Computed values

MoB<sub>2</sub>O<sub>6</sub> (Pmn2<sub>1</sub>) by r²SCAN+U → shear modulus 17 GPa, Young's modulus E 37 GPa
Ba<sub>2</sub>La<sub>5</sub>As<sub>2</sub>Se<sub>3</sub>S<sub>2</sub> (I4/mmm) by DFT (PBEsol) → shear modulus 36 GPa, Young's modulus E 91 GPa
Rb3Ba10Cu2Nb15O50 (P2/m) by r2SCAN meta-GGA → shear modulus 53 GPa, Young's modulus E 136 GPa
Ca2CdAs2 (Cmc21) by r2SCAN meta-GGA → shear modulus 30 GPa, Young's modulus E 74 GPa
YNb<sub>4</sub>C<sub>5</sub> (C2/m) by r2SCAN meta-GGA → shear modulus 178 GPa, Young's modulus E 434 GPa
SrPt<sub>3</sub>O<sub>6</sub> (Cmmm) by r2SCAN meta-GGA → shear modulus 65 GPa, Young's modulus E 176 GPa
Ca<sub>2</sub>Ni<sub>3</sub>O<sub>8</sub> (P4<sub>3</sub>32) by r²SCAN+U+rVV10 → shear modulus 65 GPa, Young's modulus E 166 GPa
YHfB<sub>4</sub> (P6/mmm) by r2SCAN meta-GGA → shear modulus 209 GPa, Young's modulus E 468 GPa
PbO2 (Pbca) by r2SCAN meta-GGA → shear modulus 58 GPa, Young's modulus E 153 GPa
γ-MoC by DFT-LDA → shear modulus 266 GPa, Young's modulus E 650 GPa
Gd2RhAg (P4/mmm) by r2SCAN meta-GGA → shear modulus 24 GPa, Young's modulus E 65 GPa
TlO(OH) (Cmc2<sub>1</sub>) by r²SCAN+rVV10 → shear modulus 26 GPa, Young's modulus E 70 GPa
HgW4S8 (R-3m) by r2SCAN meta-GGA → shear modulus 26 GPa, Young's modulus E 66 GPa
Sc7O3N4 (R3) by r2SCAN meta-GGA → shear modulus 151 GPa, Young's modulus E 363 GPa
LiMg<sub>14</sub>Ni<sub>4</sub>TcO<sub>20</sub> (P2/m) by r²SCAN+U → shear modulus 124 GPa, Young's modulus E 300 GPa
VO<sub>2</sub> (C2/m) by r2SCAN meta-GGA → shear modulus 45 GPa, Young's modulus E 118 GPa
Sr<sub>3</sub>Nb<sub>6</sub>F<sub>20</sub> (P-3c1) by r2SCAN meta-GGA → shear modulus 18 GPa, Young's modulus E 46 GPa
MoO<sub>3</sub>-II (P2<sub>1</sub>/m) by r²SCAN+rVV10 → shear modulus 49 GPa, Young's modulus E 116 GPa
Ge<sub>2</sub>S<sub>3</sub> (P-31m) by r2SCAN meta-GGA → shear modulus 8 GPa, Young's modulus E 20 GPa [expt.: Ge2S3 (amorphous): shear modulus = 10.46 GPa (glass, listed for glass transition range)]
Cu<sub>2</sub>Te (C2/m) by DFT-LDA → shear modulus 25 GPa, Young's modulus E 63 GPa
CsCl-type LaCd (Pm-3m) by r2SCAN meta-GGA → shear modulus 18 GPa, Young's modulus E 49 GPa
KLa<sub>7</sub>Pt<sub>2</sub>Rh<sub>2</sub>Te<sub>6</sub> (P-3m1) by r²SCAN+D4 → shear modulus 19 GPa, Young's modulus E 51 GPa
Lu<sub>3</sub>Ni<sub>7</sub>B<sub>2</sub> (P6<sub>3</sub>/mmc) by r2SCAN meta-GGA → shear modulus 83 GPa, Young's modulus E 212 GPa
CsBaI<sub>3</sub> (Pnma) by r2SCAN meta-GGA → shear modulus 4 GPa, Young's modulus E 10 GPa